1. Mn2GeAs3 [Cc]: r²SCAN formation energy -0.17 eV per atom
2. Hf2TiCo4Sn intermetallic [I4/mmm]: r²SCAN formation energy -0.35 eV per atom
3. lithium cobalt germanide Li3Co2Ge2 [R-3m]: r²SCAN formation energy -0.24 eV per atom
4. ZnBe2MoN4 [P-42m]: r²SCANh formation energy -0.65 eV per atom
5. sodium magnesium platinum hydride NaMgPtH6 [F-43m]: r²SCAN formation energy -0.24 eV per atom
6. Fe2MgAsN [Cmcm]: r²SCAN formation energy -0.30 eV per atom
7. vanadium monoxide [P63/mmc]: r²SCAN formation energy -1.97 eV per atom [measured: VO (face-centred cubic, Fm-3m): formation enthalpy = -431.8 kJ/mol (298 K)]
8. Zr3Sn intermetallic [Pm-3m]: r²SCAN formation energy -0.39 eV per atom
9. Br2N2H6 [R-3m]: r²SCAN+D4 formation energy -0.31 eV per atom [measured: Br2N2H6 (solid): formation enthalpy = -64.8 kcal/mol (298 K)]
10. TbSF [P63/mmc]: PBE formation energy -2.95 eV per atom
11. Na4IrO4 [I4/m]: r²SCAN formation energy -1.44 eV per atom
12. LiCo2Sn intermetallic [Fm-3m]: r²SCAN formation energy 0.09 eV per atom
13. sodium magnesium fluoride Na6MgF8 [Fm-3m]: r²SCAN formation energy -3.13 eV per atom
14. GeTe [P63mc]: r²SCAN+D4 formation energy -0.01 eV per atom [measured: GeTe (R3m): formation enthalpy = -33.4 kJ/mol (298 K)]
15. sodium bismuth fluoride [Pmn21]: HSE06 formation energy -2.58 eV per atom
16. Th2Co9Ni8 intermetallic [C2/m]: r²SCAN formation energy -0.15 eV per atom